| Compound | Symmetry | Theory | net magnetic moment μ [μB per atom] |
|---|---|---|---|
| ErPtSb | F-43m | HSE12 | 1.00 |